First-principles data

Compound & Space group & Case & Functional & Cell spin magnetic moment [μB] & Largest single-site spin moment (m$_{max}$) [μB] \\
\hline
Ca4Al6O13 & I-43m & Rh substituting for Al, 1 in 12 & r2SCAN+D3(BJ) & 2 & 1.158 \\